Formula, Symmetry, System, Theory, Remark, Result
CrPd8, I4/mmm, no spin, r²SCAN, doubtful: it includes the strain energy of another functional's geometry, total energy with respect to the ferromagnetically initialized calculation 1184 meV per Cr atom
tetragonal IrCo3Al4, P4/mmm, -, GGA-PBEsol, -, bulk modulus B0 207 GPa